Simulation summary

Si: silicon with 1 B and 3 N added, and 3 Si removed, structure e08ebe / PBEsol / energy relative to the starting structure 0.30 eV